When a surface In atom (bonded to 3 P, and to Ru of the adsorbate; 0.2 Å below the adsorbate-free surface's top heavy atom) beside reacted RuO4 (split into O3Ru (on In and P) and O (on In and P)) on bare InP(110) (coverage 0.68 per nm²) is calculated with HSE06 ΔSCF on r²SCAN+rVV10 geometries (remark: its lab check passed, but had no case like this; other products may be lower), the core-level In 3d5/2 binding-energy shift (relative to the substrate's own line) is -0.41 eV.